PBE0-D3(BJ) on r2SCAN+rVV10 geometries gives the reaction Si-CH3 + H2S → Si-SH + CH4 of one molecule with one Si-CH3 bond in organosilica glass (SiCOH) with equimolar CH3 and Si (model composition Si22C22O33H66) (one site picked for a low-lying TS, d(Si–C) = 1.85 Å, attacked Si bound to 2 O + 2 C, leaving C to 3 H + 1 Si, ∠Si–C–X = 111°, 111°, 113°) (remark: barely checked against measurements; the glass is a bond-switching model; probably about 0.2 eV too low, to judge by coupled cluster on molecules) an E_TS (vs. free gas + empty glass) of 1.86 eV and an activation energy relative to the molecule's lowest-energy state next to the bond of 2.23 eV.